[r2SCAN] MAB phase manganese aluminum boride: growth of the moments for 1% more volume = 2.31 %